DFT results

formula	symmetry	case	theory	remark	result
bare Mo(110) surface	-	reaction Mo(PhEt)2 → C16H19Mo* + H* (by C-H scission; Mo(PhEt)2 = bis(ethylbenzene)molybdenum) at a full inhibitor layer of trimethoxy(propyl)silane (bound by Si(nPr)(OMe)3 → SiC5H13O2* + CH2O* + ½ H2; 2.0 per nm²), simulation cell cross-section 1.54 nm²	r²SCAN+rVV10	not checked against measurements	E(adsorbed products) − E(separated reactants) -0.82 eV
silicon	Fd-3m, no. 227	one-dimensional strain normal to (110), laterally clamped	DFT (r2SCAN)	-	separation of the neighboring silicon atoms pulled apart most under tensile loading to 0% strain 2.356 Å; separation of the neighboring silicon atoms pulled apart most under tensile loading to 1.2% strain 2.370 Å; separation of the neighboring silicon atoms pulled apart most under tensile loading to 3% strain 2.392 Å; separation of the neighboring silicon atoms pulled apart most under tensile loading to 6% strain 2.432 Å; separation of the neighboring silicon atoms pulled apart most under tensile loading to 9% strain 2.474 Å; separation of the neighboring silicon atoms pulled apart most under tensile loading to 12% strain 2.518 Å
cubic boron arsenide	-	carbon interstitial (Cᵢ), net charge +1, 1 unpaired e⁻, 1E20 defects/cc, free-carrier scattering omitted	HSE06 (partly with r²SCAN force constants) + T-matrix and Boltzmann transport	the same calculation in r2SCAN missed its lab check on dopants that give free carriers; leaves out scattering by the defect's spin or reorientation; from a small supercell, whose images affect the defect strongly	phonon thermal conductivity at 300 K including only the defect's force-constant perturbation and not its mass 166 W/m·K
Ca-V co-doped wurtzite AlN with 16.7% Ca and 8.33% V on the cation sites	-	zero pressure, single Al₃₆Ca₈V₄N₄₈ SQS realization, uniform (no nucleation or domain walls) switching through the layered hexagonal structure	DFT (r2SCAN)	the same calculation in r2SCAN+rVV10 missed its lab check; real films switch at far lower fields	intrinsic coercive field from max. dE/dP along the path, forward switching 28.8 MV/cm; homogeneous-switching coercive field from the path's steepest slope, backward 28.0 MV/cm
interface of fcc Rh(111) with overlying MnP-type NiSi(010)	-	stacking from bottom to top, 23:5 coincidence cell, strain ≤ 0.4%, close-packed rows rotated by 3° from one crystal to the next	PBEsol + Landauer transport	the same calculation in r2SCAN missed its lab check on sharp joins of pure metals; an idealized interface; a lower structure may exist	specific resistance (resistance × area) 1.13 fΩ m²; average probability that an electron coming from the lower Rh is reflected 79.6 %; average reflection probability of electrons arriving from the overlying NiSi 22.1 %; areal Landauer conductance 0.4491 ×10¹⁵ S/m²
zero-bias junction of w-Al₀.₆₇Sc₀.₃₃N(0001) with Si-terminated NiSi₂(111) on both sides	-	8 cation planes thick, ordered alloy with zigzag chains of the rarer cation, fluorite-type NiSi2 strained to fit the film, abrupt single-domain model	LDA on r²SCAN+rVV10 geometries	not checked against measurements	out-of-plane electric field Ez inside the film (negative if antiparallel to P) 0.4 MV/cm
gas-phase dissociative electron attachment e⁻ + GaMe(iBu) → GaMe + iBu⁻	-	-	B2GP-PLYP-D3(BJ)//ωB97X-D3(BJ)	not checked against measurements	thermochemical reaction threshold ΔE(0 K) 1.31 eV
an isolated pair of neutral Ni and Rh atoms	-	lowest electronic state found, classical scattering by the repulsive part of the potential, Ni striking Rh at rest, by laboratory energy	scalar-relativistic r²SCAN	not checked against measurements	nuclear stopping power per unit atomic number density at 157 eV 278 eV Å²; nuclear stopping power per unit atomic number density at 471 eV 535 eV Å²; nuclear stopping power per unit atomic number density at 1570 eV 1010 eV Å²; nuclear stopping power per unit atomic number density at 4711 eV 1660 eV Å²
purple plague	Fm-3m, no. 225	O bound to the Al vacancy, O coordinated by 3 Al, one Au displaced from its lattice site onto the Al sublattice, vacancy formation energy included, referenced to O₂ gas and elemental Al	RPBE on rescaled r²SCAN geometries	not checked against measurements	dissolution energy neglecting zero-point vibrations -0.78 eV; heat of solution with the ZPE correction calculated in r2SCAN -0.76 eV
amorphous Al₂O₃ with 7.2×10¹⁴ OH/cm²	-	bis(ethylcyclopentadienyl)ruthenium adsorbed, simulation cell cross-section 1.11 nm²	transition-state theory on r²SCAN+rVV10	not checked against measurements; includes a surface proton's move; one patch of a glass that a learned potential made; the slab has a lower form	molecular desorption activation energy from the local Arrhenius slope at 250 °C 1.03 eV; log10 of the pre-exponential factor for molecular desorption in s⁻¹ at 250 °C 17.8; log10 k_des (k_des in s⁻¹) for desorption of the intact molecule at 150 °C 5.5; log10 k_des (k_des in s⁻¹) for desorption of the intact molecule at 250 °C 7.8; log10 k_des (k_des in s⁻¹) for desorption of the intact molecule at 350 °C 9.4; log10 k_des (k_des in s⁻¹) for desorption of the intact molecule at 450 °C 10.5
gaseous SiCl2(NMe3)	-	name: dichloro(trimethylamine)silicon	binary-encounter-Bethe (BEB) theory on Hartree-Fock orbitals with an ωB97M-V threshold	not checked against measurements	maximum total EI cross section 19.6 Å²; electron ionization (EI) cross-section peak energy 70 eV
HZO	Pc, no. 7	oxygen vacancy defect adjacent to an oxygen vacancy defect (Vac_O–Vac_O), polar orthorhombic phase, Hf and Zr in alternate (001) planes, charge -1, spin 1/2, on the O site with 2 Hf and 2 Zr at a mean 2.19 Å and the O site with 2 Hf and 2 Zr at a mean 2.19 Å, about C1 symmetry, nucleus: Zr with 6 O at 2.09 to 2.33 Å, 3.44 Å from the atom with the most spin	PBEsol on HSE06 geometries	hardly checked against measurements for such a metal; this charge is never the stable one; much of the isotropic part may be the PAW potential's error; the isotropic part is numerically unsure by about 3 MHz; the orbital term is left out, and may be large; the isotropic part lacks core polarization	isotropic component of the ⁹¹Zr hyperfine tensor 11.4 MHz
hexagonal lanthanum oxide	-	zinc atom occupying a lanthanum lattice site (Zn_La), net spin moment: 1 μB for charge 0, 0 μB for charge -1	HISS	the same atoms are lower as another defect; the host also self-traps holes; from an extrapolated curve; such barriers missed their lab check, and real ones can be far lower	Eb,p (classical, CC diagram, q = -1 before capture) 0.01 eV
reaction H2* → 2 H* on Al-terminated RuAl(100) precovered with 7.4 Al per nm²	-	cell cross-section 1.07 nm^2	optB88-vdW//rev-vdW-DF2	the same calculation in rev-vdW-DF2 missed its lab check on clean surfaces' barriers; a stray imaginary mode, so a lower structure may lie near	activation energy (Ea) relative to the adsorbed reactant state 0.78 eV
O₂* → 2 O* on Cp-precovered Rh(111) (1.9 Cp/nm²)	-	cell cross-section 1.57 nm^2	optB88-vdW//rev-vdW-DF2	not checked against measurements	ΔEr (each adsorbed species calculated separately) -2.52 eV
the gas-phase dissociative electron attachment e⁻ + MoCpMe2 → MoMe2⁻ + Cp	-	-	ωB97M-V//ωB97X-D3(BJ)	not checked against measurements; a ground state's spin is unsure	thermochemical reaction threshold ΔE(0 K) 2.81 eV